DFT results

| compound | space group | case | functional | formation energy [eV/atom] | expt. |
|---|---|---|---|---|---|
| Ga₂RuO₆ | Pna2₁, No. 33 | - | HSE | -1.32 | - |
| MnFeF₅ | P1̄, No. 2 | - | r2SCAN+U | -2.75 | - |
| GeSi2N4 | Pnma | - | r²SCAN | -0.81 | - |
| CaAl₄As₄S | P3m1, No. 156 | - | r²SCAN | -0.98 | - |
| MnFe₆In₄TiO₁₈ | P2₁2₁2, No. 18 | - | r2SCAN+U | -1.93 | - |
| LaTiAg6 | Pmm2 | - | r²SCAN | -0.12 | - |
| AgTiVO₅ | P2₁/c, No. 14 | - | r2SCAN+rVV10 | -2.41 | - |
| La₂NbO₄ | I4̄2m, No. 121 | - | r²SCAN | -2.85 | - |
| VNi₃P₃ | Pbam, No. 55 | - | GGA-PBEsol | -0.69 | - |
| Nb₃P₄ | P2₁/c, No. 14 | - | r2SCAN+rVV10 | -0.87 | - |
| Na₃MoN₃ | Cc, No. 9 | - | r²SCAN | -0.51 | - |
| Mn₃Zn₂Ge₅ | Cmcm, No. 63 | - | r²SCAN | -0.05 | - |
| SiO2 | Cmcm | no spin | r2SCAN+rVV10 | -3.02 | SiO2 (alpha, P3121): formation enthalpy -910.94 kJ/mol (298 K) |
| Sc₂V₅Co₆Sb₇ | I4̄m2, No. 119 | - | GGA-PBEsol | -0.39 | - |
| AlNb3O6 | P1 | - | r²SCAN | -2.66 | - |
| K4FeTe3 | P21/m | - | r2SCAN+rVV10 | -0.94 | - |
| Fe₂VGa | Fm3̄m, No. 225 | - | r²SCAN | -0.16 | - |
| Ta₃V | P2₁/m, No. 11 | ISPIN = 1 | r²SCAN | -0.03 | - |
| SrSb₂ | P2₁/m, No. 11 | - | r2SCAN+rVV10 | -0.82 | - |
| V3Fe5Zn2 | P4mm | - | r²SCAN | -0.06 | - |
| Ti₃CrC | Pm3̄m, No. 221 | - | r²SCAN | -0.29 | - |
| AgGaSnO₂ | P3̄, No. 147 | - | r2SCAN+rVV10 | -1.28 | - |
| Ga2SiO3 | P63/mmc | no spin | r²SCAN | -1.93 | - |
| Y₂ZrGeSe₆ | C2/m, No. 12 | - | r2SCAN+rVV10 | -1.54 | - |